gaseous Al(CH2CHCH2)(CH3)2 | PBE0-D3(BJ) | dipole moment: 0.73 D | HOMO energy: -6.56 eV | calculated HOMO-LUMO gap: 5.96 eV | zero-point energy: 370.7 kJ/mol | standard entropy at 298 K: 398 J/(mol K)
gaseous ZnFI, name: fluoroiodozinc | ωB97M-V without VV10//ωB97X-D3(BJ) | dipole moment: 1.44 D
gaseous Si(CF3), name: (trifluoromethyl)silicon | ωB97M-V without VV10//ωB97X-D3(BJ) | dipole moment: 2.13 D
gaseous HfCp2Cl, name: chlorobis(cyclopentadienyl)hafnium | ωB97M-V without VV10//ωB97X-D3(BJ) | dipole moment: 3.20 D
gaseous SnEtCl3 | PBE0-D3(BJ) | dipole moment: 3.79 D | HOMO energy: -8.72 eV | calculated HOMO-LUMO gap: 6.72 eV | zero-point energy: 180.8 kJ/mol | standard entropy at 298 K: 420 J/(mol K) | harmonic wavenumber of the strongest infrared band: 381 cm-1
gaseous VCl3(NHMe), name: trichloro(methylamido)vanadium | ωB97M-V without VV10//ωB97X-D3(BJ) | dipole moment: 3.84 D
gaseous SiF3(OSiH3) | PBE0-D3(BJ) | dipole moment: 2.05 D | HOMO energy: -9.70 eV | calculated HOMO-LUMO gap: 9.01 eV | zero-point energy: 104.3 kJ/mol | standard entropy at 298 K: 381 J/(mol K) | harmonic wavenumber of the strongest infrared band: 1198 cm-1
an isolated pair of neutral As and La atoms, lowest electronic state found, positive if the La end is positive | scalar-relativistic r2SCAN | dipole moment (2.2 Å apart): 6.68 D
an isolated pair of neutral Kr and Cd atoms, lowest electronic state found, positive if the Cd end is positive | scalar-relativistic r2SCAN | dipole moment (3.5 Å apart): -0.50 D
gaseous AlCl2(OPh), name: dichloro(phenoxo)aluminium | ωB97M-V without VV10//ωB97X-D3(BJ) | dipole moment: 1.06 D
gaseous TiMeCl2, name: dichloro(methyl)titanium | ωB97M-V without VV10//ωB97X-D3(BJ) | dipole moment: 1.63 D
gaseous N2 | PBE0-D3(BJ) | dipole moment: 0.00 D | HOMO energy: -12.20 eV | calculated HOMO-LUMO gap: 11.69 eV | zero-point energy: 14.8 kJ/mol | standard entropy at 298 K: 191 J/(mol K)
gaseous AlCl3 | PBE0-D3(BJ) | dipole moment: 0.00 D | HOMO energy: -9.40 eV | calculated HOMO-LUMO gap: 7.90 eV | zero-point energy: 12.7 kJ/mol | standard entropy at 298 K: 313 J/(mol K)
isolated system of one neutral zirconium atom and one neutral palladium atom, sign convention: + for a positive Pd end, state: lowest found | scalar-relativistic r2SCAN | dipole moment (0.3 Å apart): 2.35 D | dipole moment (0.35 Å apart): -1.64 D | dipole moment (0.4 Å apart): 1.06 D | dipole moment (0.45 Å apart): -1.94 D | dipole moment (0.5 Å apart): -2.57 D | dipole moment (0.6 Å apart): -3.84 D
gaseous [Al(NEtMe)3]2 | PBE0-D3(BJ) | dipole moment: 0.84 D | HOMO energy: -5.53 eV | calculated HOMO-LUMO gap: 5.25 eV | zero-point energy: 1757.9 kJ/mol | standard entropy at 298 K: 898 J/(mol K) | harmonic wavenumber of the strongest infrared band: 1038 cm-1
gaseous SiF4(py), py: pyridine | PBE0-D3(BJ) | dipole moment: 7.88 D | HOMO energy: -8.72 eV | calculated HOMO-LUMO gap: 6.60 eV | zero-point energy: 273.9 kJ/mol | standard entropy at 298 K: 417 J/(mol K) | harmonic wavenumber of the strongest infrared band: 850 cm-1
gaseous [BH2(NEtMe)]2 | PBE0-D3(BJ) | dipole moment: 0.27 D | HOMO energy: -7.43 eV | calculated HOMO-LUMO gap: 7.27 eV | zero-point energy: 716.5 kJ/mol | standard entropy at 298 K: 438 J/(mol K) | harmonic wavenumber of the strongest infrared band: 2539 cm-1
gaseous AlBr3 | PBE0-D3(BJ) | dipole moment: 0.00 D | HOMO energy: -8.61 eV | calculated HOMO-LUMO gap: 6.89 eV | zero-point energy: 9.5 kJ/mol | standard entropy at 298 K: 345 J/(mol K) | harmonic wavenumber of the strongest infrared band: 507 cm-1
gaseous SbCl2Br, name: bromodichloroantimony | ωB97M-V without VV10//ωB97X-D3(BJ) | dipole moment: 2.40 D
gaseous MoF5I | PBE0-D3(BJ) | dipole moment: 2.18 D | HOMO energy: -8.92 eV | calculated HOMO-LUMO gap: 3.35 eV | zero-point energy: 32.8 kJ/mol | standard entropy at 298 K: 395 J/(mol K) | harmonic wavenumber of the strongest infrared band: 725 cm-1
gaseous C9H27Ge3P (SMILES [CH3][Ge]([CH3])([CH3])[P]([Ge]([CH3])([CH3])[CH3])[Ge]([CH3])([CH3])[CH3]), from the crystal with space group P21/c, 4 formula units per primitive cell, hypothetical packing copied from the Si analogue | rev-vdW-DF2 | dipole moment: 1.19 D | mean Ge-P bond length: 2.337 Å | mean Ge-C bond length: 1.971 Å
isolated system of one neutral iron atom and one neutral bromine atom, sign convention: + for a positive Br end, state: lowest found | scalar-relativistic r2SCAN | dipole moment (2 Å apart): -3.29 D
gaseous Ba(NEtMe)2 | PBE0-D3(BJ) | dipole moment: 5.49 D | HOMO energy: -4.54 eV | calculated HOMO-LUMO gap: 3.41 eV | zero-point energy: 565.1 kJ/mol | standard entropy at 298 K: 501 J/(mol K) | harmonic wavenumber of the strongest infrared band: 2880 cm-1
gaseous BFCl2, name: dichlorofluoroborane | ωB97M-V without VV10//ωB97X-D3(BJ) | dipole moment: 0.30 D | mean static electronic polarizability: 6.27 Å³
an isolated pair of neutral Ba and Ta atoms, lowest electronic state found, positive if the Ta end is positive | scalar-relativistic r2SCAN | dipole moment (0.4 Å apart): 0.75 D | dipole moment (0.45 Å apart): 2.75 D | dipole moment (0.5 Å apart): 2.36 D | dipole moment (0.6 Å apart): -2.39 D | dipole moment (0.7 Å apart): -4.54 D | dipole moment (0.8 Å apart): -6.23 D
gaseous WF6 | ωB97X-D3(BJ) | dipole moment: 0.00 D
gaseous W(C16H20)(Me)2 (C16H20 has SMILES CC(C)(c1ccc[cH-]1)C(C)(C)c1ccc[cH-]1), from the crystal with space group P21/c, 4 formula units per primitive cell | rev-vdW-DF2 | dipole moment: 2.90 D | mean W-C bond length: 2.295 Å
gaseous MoCl3(NEt2), name: trichloro(diethylamido)molybdenum | ωB97M-V without VV10//ωB97X-D3(BJ) | dipole moment: 5.70 D
gaseous SiCl2I2, name: dichlorodiiodosilane | ωB97M-V without VV10//ωB97X-D3(BJ) | dipole moment: 0.48 D
isolated system of one neutral magnesium atom and one neutral chlorine atom, sign convention: + for a positive Cl end, state: lowest found | scalar-relativistic r2SCAN | dipole moment (1.5 Å apart): -0.63 D | dipole moment (1.6 Å apart): -0.90 D | dipole moment (1.8 Å apart): -1.57 D | dipole moment (2 Å apart): -2.41 D
gaseous Mo(PhEt)(CO)3, PhEt: ethylbenzene | PBE0-D3(BJ) | dipole moment: 6.27 D | HOMO energy: -6.01 eV | calculated HOMO-LUMO gap: 4.64 eV | zero-point energy: 484.1 kJ/mol | standard entropy at 298 K: 511 J/(mol K) | harmonic wavenumber of the strongest infrared band: 2023 cm-1
gaseous SnMe3(SiMe3), name: trimethyl(trimethylsilyl)tin | ωB97M-V without VV10//ωB97X-D3(BJ) | dipole moment: 0.79 D